Calculated properties

| Formula | Symmetry | Case | Method | Remark | Result |
|---|---|---|---|---|---|
| orthorhombic C2MoY | No. 62 | at the r2SCAN equilibrium geometry, lattice constants ordered b < a < c | r2SCAN + Boltzmann transport with a constant relaxation time | this method missed its lab check on Hall coefficients for a constant mean free path; the mean Hall coefficient's sign depends on the scattering that is assumed | ordinary Hall coefficient for B ∥ a and ωcτ ≪ 1 at 295 K (RH < 0 for electrons) 4.20 ×10⁻¹⁰ m³/C; 295 K ordinary Hall coeff. (low field, B along b, − for electrons, + for holes) -2.84 ×10⁻¹⁰ m³/C; low-field ordinary Hall coefficient RH at 295 K for B ∥ c 6.83 ×10⁻¹⁰ m³/C; ordinary Hall effect (OHE) coefficient averaged over orientations at 295 K (weak field, negative for electrons) 2.73 ×10⁻¹⁰ m³/C |
| orthorhombic HfPtSi | No. 62 | at the r2SCAN equilibrium geometry, lattice constants ordered b < a < c | LAK + Boltzmann transport with a constant mean free path | the same calculation in r2SCAN missed its lab check; its Fermi surface is small, so slight doping could change this greatly; the mean Hall coefficient's sign depends on the scattering that is assumed | ordinary Hall coefficient for B ∥ a and ωcτ ≪ 1 at 295 K (RH < 0 for electrons) -77.7 ×10⁻¹⁰ m³/C; 295 K ordinary Hall coeff. (low field, B along b, − for electrons, + for holes) 88.1 ×10⁻¹⁰ m³/C; low-field ordinary Hall coefficient RH at 295 K for B ∥ c 86.0 ×10⁻¹⁰ m³/C; ordinary Hall effect (OHE) coefficient averaged over orientations at 295 K (weak field, negative for electrons) 32.1 ×10⁻¹⁰ m³/C |
| L21 NbNi2Sn | - | r²SCAN geometry | r2SCAN + Boltzmann transport with a constant relaxation time | this method missed its lab check on Hall coefficients for a constant mean free path; the lattice has imaginary phonons at 295 K in one or more functionals | initial slope dρ_H/dB of the ordinary Hall resistivity at 295 K (negative if electron-like) -2.86 ×10⁻¹⁰ m³/C |
| L21 InPd2Y | - | - | RPBE + Boltzmann transport with electron-phonon scattering | the same calculation in r2SCAN missed its lab check on Hall coefficients for a constant mean free path; the lattice has imaginary phonons at 295 K in one or more functionals; may not be converged; the functionals disagree on the Hall coefficient's sign | initial slope dρ_H/dB of the ordinary Hall resistivity at 295 K (negative if electron-like) -0.088 ×10⁻¹⁰ m³/C; 295 K carrier Hall mobility (phonon scattering only) 0.42 cm²/(V s) |
| hexagonal B3Os2 | No. 194 | r²SCAN geometry | LAK + Boltzmann transport with a constant relaxation time | the same calculation in r2SCAN missed its lab check on Hall coefficients for a constant mean free path | ordinary Hall coefficient for B ∥ a and ωcτ ≪ 1 at 295 K (RH < 0 for electrons) 4.28 ×10⁻¹⁰ m³/C; low-field ordinary Hall coefficient RH at 295 K for B ∥ c -0.906 ×10⁻¹⁰ m³/C; ordinary Hall effect (OHE) coefficient averaged over orientations at 295 K (weak field, negative for electrons) 2.55 ×10⁻¹⁰ m³/C |
| B32 GaLi | - | r²SCAN geometry | LAK + Boltzmann transport with a constant relaxation time | the same calculation in r2SCAN missed its lab check on Hall coefficients for a constant mean free path; may not be converged | initial slope dρ_H/dB of the ordinary Hall resistivity at 295 K (negative if electron-like) 82.9 ×10⁻¹⁰ m³/C |
| La2Ir7 | R-3m | r2SCAN structure | r2SCAN + SOC + Boltzmann transport with a constant mean free path | the same calculation in r2SCAN missed its lab check | ordinary Hall coefficient for B ∥ a and ωcτ ≪ 1 at 295 K (RH < 0 for electrons) 0.568 ×10⁻¹⁰ m³/C; low-field ordinary Hall coefficient RH at 295 K for B ∥ c -0.499 ×10⁻¹⁰ m³/C; ordinary Hall effect (OHE) coefficient averaged over orientations at 295 K (weak field, negative for electrons) 0.212 ×10⁻¹⁰ m³/C |
| L12 Ir3Sc | - | r²SCAN geometry | r2SCAN + Boltzmann transport with a constant relaxation time | this method missed its lab check on Hall coefficients for a constant mean free path | initial slope dρ_H/dB of the ordinary Hall resistivity at 295 K (negative if electron-like) 1.20 ×10⁻¹⁰ m³/C |
| hexagonal BaSe3Ti | - | r²SCAN geometry | LAK + Boltzmann transport with a constant mean free path | the same calculation in r2SCAN missed its lab check; without dispersion, so weakly bound layers or chains may lie too far apart; its Fermi surface is small, so slight doping could change this greatly; so anisotropic that a polycrystal's value can lie far from the mean | ordinary Hall coefficient for B ∥ a and ωcτ ≪ 1 at 295 K (RH < 0 for electrons) -79.9 ×10⁻¹⁰ m³/C; low-field ordinary Hall coefficient RH at 295 K for B ∥ c 121 ×10⁻¹⁰ m³/C; ordinary Hall effect (OHE) coefficient averaged over orientations at 295 K (weak field, negative for electrons) -12.9 ×10⁻¹⁰ m³/C |
| cubic GeNi2Zn3 | No. 227 | r²SCAN geometry | r2SCAN + SOC + Boltzmann transport with a constant relaxation time | the same calculation in r2SCAN missed its lab check on Hall coefficients for a constant mean free path | initial slope dρ_H/dB of the ordinary Hall resistivity at 295 K (negative if electron-like) 2.30 ×10⁻¹⁰ m³/C |
| hexagonal AuGeY | No. 186 | r²SCAN geometry | HSE06 + Boltzmann transport with a constant mean free path | the same calculation in r2SCAN missed its lab check; its Fermi surface is small, so slight doping could change this greatly; the mean Hall coefficient's sign depends on the scattering that is assumed; so anisotropic that a polycrystal's value can lie far from the mean | ordinary Hall coefficient for B ∥ a and ωcτ ≪ 1 at 295 K (RH < 0 for electrons) -94.3 ×10⁻¹⁰ m³/C; low-field ordinary Hall coefficient RH at 295 K for B ∥ c 27.1 ×10⁻¹⁰ m³/C; ordinary Hall effect (OHE) coefficient averaged over orientations at 295 K (weak field, negative for electrons) -53.8 ×10⁻¹⁰ m³/C |
| tetragonal Au4CaCd2 | No. 139 | r²SCAN geometry | LAK + Boltzmann transport with a constant mean free path | the same calculation in r2SCAN missed its lab check; a component's sign depends on the scattering that is assumed | ordinary Hall coefficient for B ∥ a and ωcτ ≪ 1 at 295 K (RH < 0 for electrons) -0.357 ×10⁻¹⁰ m³/C; low-field ordinary Hall coefficient RH at 295 K for B ∥ c 2.28 ×10⁻¹⁰ m³/C; ordinary Hall effect (OHE) coefficient averaged over orientations at 295 K (weak field, negative for electrons) 0.522 ×10⁻¹⁰ m³/C |
| orthorhombic GeHfIr | No. 62 | at the r2SCAN equilibrium geometry, lattice constants ordered b < a < c | r2SCAN + Boltzmann transport with a constant relaxation time | this method missed its lab check on Hall coefficients for a constant mean free path; the mean Hall coefficient's sign depends on the scattering that is assumed | ordinary Hall coefficient for B ∥ a and ωcτ ≪ 1 at 295 K (RH < 0 for electrons) 0.151 ×10⁻¹⁰ m³/C; 295 K ordinary Hall coeff. (low field, B along b, − for electrons, + for holes) 1.16 ×10⁻¹⁰ m³/C; low-field ordinary Hall coefficient RH at 295 K for B ∥ c 0.449 ×10⁻¹⁰ m³/C; ordinary Hall effect (OHE) coefficient averaged over orientations at 295 K (weak field, negative for electrons) 0.585 ×10⁻¹⁰ m³/C |
| rhombohedral Y2Zn17 | No. 166 | r²SCAN geometry | PBEsol + Boltzmann transport with a constant relaxation time | the same calculation in r2SCAN missed its lab check on Hall coefficients for a constant mean free path; the mean Hall coefficient's sign depends on the scattering that is assumed; may not be converged | ordinary Hall coefficient for B ∥ a and ωcτ ≪ 1 at 295 K (RH < 0 for electrons) -1.38 ×10⁻¹⁰ m³/C; low-field ordinary Hall coefficient RH at 295 K for B ∥ c 1.40 ×10⁻¹⁰ m³/C; ordinary Hall effect (OHE) coefficient averaged over orientations at 295 K (weak field, negative for electrons) -0.455 ×10⁻¹⁰ m³/C |
| YCoGa5 | P4/mmm | r2SCAN structure | r2SCAN + Boltzmann transport with a constant mean free path | this method missed its lab check; the mean Hall coefficient's sign depends on the scattering that is assumed; the bands' parts of the mean Hall coefficient nearly cancel, so unequal scattering could change even its sign | ordinary Hall coefficient for B ∥ a and ωcτ ≪ 1 at 295 K (RH < 0 for electrons) 2.15 ×10⁻¹⁰ m³/C; low-field ordinary Hall coefficient RH at 295 K for B ∥ c -1.96 ×10⁻¹⁰ m³/C; ordinary Hall effect (OHE) coefficient averaged over orientations at 295 K (weak field, negative for electrons) 0.775 ×10⁻¹⁰ m³/C |
| cubic Ge6Ru7Sc4 | No. 229 | r²SCAN geometry | r2SCAN + SOC + Boltzmann transport with a constant mean free path | the same calculation in r2SCAN missed its lab check; the mean Hall coefficient's sign depends on the scattering that is assumed | initial slope dρ_H/dB of the ordinary Hall resistivity at 295 K (negative if electron-like) 1.17 ×10⁻¹⁰ m³/C |
| monoclinic CuZr2 | No. 12 | r²SCAN geometry, b < c < a setting | PBEsol + Boltzmann transport with a constant mean free path | the same calculation in r2SCAN missed its lab check; the mean Hall coefficient's sign depends on the scattering that is assumed | ordinary Hall effect (OHE) coefficient averaged over orientations at 295 K (weak field, negative for electrons) -0.066 ×10⁻¹⁰ m³/C |
| Heusler Au2InZr | - | r²SCAN geometry | HSE06 + Boltzmann transport with a constant relaxation time | the same calculation in r2SCAN missed its lab check on Hall coefficients for a constant mean free path | initial slope dρ_H/dB of the ordinary Hall resistivity at 295 K (negative if electron-like) -4.13 ×10⁻¹⁰ m³/C |
| hexagonal As7Ni12Y2 | No. 174 | r²SCAN geometry | r2SCAN + Boltzmann transport with a constant mean free path | this method missed its lab check; so anisotropic that a polycrystal's value can lie far from the mean | ordinary Hall coefficient for B ∥ a and ωcτ ≪ 1 at 295 K (RH < 0 for electrons) 5.76 ×10⁻¹⁰ m³/C; low-field ordinary Hall coefficient RH at 295 K for B ∥ c 10.8 ×10⁻¹⁰ m³/C; ordinary Hall effect (OHE) coefficient averaged over orientations at 295 K (weak field, negative for electrons) 7.43 ×10⁻¹⁰ m³/C |
| BaTl2 | P63/mmc | r2SCAN structure | PBEsol + Boltzmann transport with a constant relaxation time | the same calculation in r2SCAN missed its lab check on Hall coefficients for a constant mean free path; the mean Hall coefficient's sign depends on the scattering that is assumed | ordinary Hall coefficient for B ∥ a and ωcτ ≪ 1 at 295 K (RH < 0 for electrons) -38.2 ×10⁻¹⁰ m³/C; low-field ordinary Hall coefficient RH at 295 K for B ∥ c -41.3 ×10⁻¹⁰ m³/C; ordinary Hall effect (OHE) coefficient averaged over orientations at 295 K (weak field, negative for electrons) -39.2 ×10⁻¹⁰ m³/C |
| YPd3S4 | Pm-3n | r2SCAN structure | HSE06 + Boltzmann transport with a constant mean free path | the same calculation in r2SCAN missed its lab check; the mean Hall coefficient's sign depends on the scattering that is assumed | initial slope dρ_H/dB of the ordinary Hall resistivity at 295 K (negative if electron-like) 4.27 ×10⁻¹⁰ m³/C |
| D022-TiGa3 | I4/mmm | r2SCAN structure | PBEsol + Boltzmann transport with a constant relaxation time | the same calculation in r2SCAN missed its lab check on Hall coefficients for a constant mean free path; a component's sign depends on the scattering that is assumed | ordinary Hall coefficient for B ∥ a and ωcτ ≪ 1 at 295 K (RH < 0 for electrons) -0.614 ×10⁻¹⁰ m³/C; low-field ordinary Hall coefficient RH at 295 K for B ∥ c 0.856 ×10⁻¹⁰ m³/C; ordinary Hall effect (OHE) coefficient averaged over orientations at 295 K (weak field, negative for electrons) -0.124 ×10⁻¹⁰ m³/C |
| cubic CdGeLi2 | No. 225 | r²SCAN geometry | LAK + Boltzmann transport with a constant mean free path | the same calculation in r2SCAN missed its lab check; the lattice has imaginary phonons at 295 K in one or more functionals; the mean Hall coefficient's sign depends on the scattering that is assumed | initial slope dρ_H/dB of the ordinary Hall resistivity at 295 K (negative if electron-like) 0.721 ×10⁻¹⁰ m³/C |
| monoclinic Ga5Pd13 | No. 12 | r²SCAN geometry, b < c < a setting | r2SCAN + SOC + Boltzmann transport with a constant relaxation time | the same calculation in r2SCAN missed its lab check on Hall coefficients for a constant mean free path | ordinary Hall effect (OHE) coefficient averaged over orientations at 295 K (weak field, negative for electrons) -1.87 ×10⁻¹⁰ m³/C |